Calculated properties

## Ga₄Mg₂Sr₃ [C2/m, No. 12]
r²SCAN results
average Bader charge of Sr: 1.32 e
average Bader charge of Mg: 1.23 e
average Bader charge of Ga: -1.61 e